{"formula": "strontium oxide (SrO)", "sg": "P4_2/mnm", "xc": "GW (G0W0 from HSE06)", "theoretical min. direct gap [eV]": 4.184, "experiment": "SrO (NaCl structure, Fm-3m): smallest direct gap 5.79 eV (2 K, at X)"}
{"formula": "TiPt4Al3", "sg": "P4/mmm", "xc": "DFT-HSE06", "formation energy per atom [eV per atom]": -1.10}
{"formula": "silver cyanide (AgCN)", "sg": "R3m", "xc": "QSGW", "theoretical min. direct gap [eV]": 7.518}
{"formula": "TeO2", "sg": "C2", "case": "+3% biaxial strain in the (100) plane, other dimensions held", "xc": "DFT-PBEsol", "remark": "doubtful: it relaxed to a cell whose proportions differ from the given one's by over 8%", "elastic strain energy [meV per atom]": 7.094, "mean in-plane stress σ∥ (positive = tensile) [GPa]": 2.302}
{"formula": "HfZr2Ag", "sg": "P4/mmm", "xc": "PET-OMat-S (machine-learned potential)", "remark": "without LO-TO splitting", "maximum zone-center phonon frequency (no LO-TO splitting) [cm⁻¹]": 180}
{"formula": "YInSe2", "sg": "R-3m", "xc": "SevenNet-l3i5 (machine-learned potential)", "elastic stiffness constant C44 [GPa]": 6.48, "Poisson's ratio (Hill)": 0.338, "polycrystalline P-wave velocity [km/s]": 2.928, "polycrystalline transverse sound velocity [km/s]": 1.450, "Debye temperature ΘD from the average sound velocity [K]": 156.3}
{"formula": "K4IBrCl2F4", "sg": "Amm2", "case": "-4.5% biaxial strain parallel to (001)", "xc": "DFT-r2SCAN", "longest Cl bond length in the first coordination shell [angstrom]": 2.804, "relative change in the (001) interplanar spacing [%]": 7.390}
{"formula": "LiBaIrH6", "sg": "F-43m", "xc": "DFT-r2SCAN", "mass density [g/cm^3]": 5.008, "⟨dNN⟩ [angstrom]": 1.907, "lattice parameter along the a axis [angstrom]": 7.687, "mean bond length between the Li site and its 12 nearest neighbours [angstrom]": 2.729}
{"formula": "K2GaScO4", "sg": "P2/m", "xc": "DFT-r2SCAN", "electron effective mass [m_0]": 0.40}
{"formula": "Li2CdSnBr6", "sg": "R3", "case": "+0.75% biaxial strain parallel to (10-10)", "xc": "DFT-r2SCAN", "elastic strain energy [meV per atom]": 0.375, "mean in-plane stress σ∥ (positive = tensile) [GPa]": 0.287}
{"formula": "Sn2Pt2S6TeSe", "sg": "Cm", "xc": "r2SCAN+D3(BJ)", "remark": "without LO-TO splitting", "maximum zone-center phonon frequency (no LO-TO splitting) [cm⁻¹]": 336}
{"formula": "Rh2CuTi3", "sg": "Cmmm", "xc": "PET-OMat-S (machine-learned potential)", "modulus of rigidity (Hill average) [GPa]": 32.87, "Young's modulus (Voigt–Reuss–Hill average) [GPa]": 92.36, "Poisson's ratio (Hill)": 0.405, "polycrystalline P-wave velocity [km/s]": 5.172, "polycrystalline transverse sound velocity [km/s]": 2.065, "Debye temperature ΘD from the average sound velocity [K]": 283.5}
{"formula": "Ta5Nb", "sg": "Cmmm", "xc": "r2SCAN+SOC", "density of states within about 0.2 eV of the Fermi energy [states/eV per atom]": 1.318}
{"formula": "Ti3CrN4", "sg": "Pm-3m", "xc": "DFT-r2SCAN", "mass density [g/cm^3]": 5.590, "⟨dNN⟩ [angstrom]": 2.106, "lattice parameter along the a axis [angstrom]": 4.212, "mean bond length at the Ti site for 6-fold coordination [angstrom]": 2.106, "mean bond length at the Cr site for 6-fold coordination [angstrom]": 2.106}
{"formula": "CaZn3S2Se2", "sg": "R3m", "xc": "DFT-HSE06", "lowest q = 0 optical phonon frequency ν_opt (minus sign if imaginary) [cm⁻¹]": 20.20}
{"formula": "Ga3PAs2", "sg": "P3m1", "case": "+1.5% [0001] uniaxial strain", "xc": "DFT-r2SCAN", "elastic strain energy [meV per atom]": 2.144, "tension-positive uniaxial stress [GPa]": 2.256}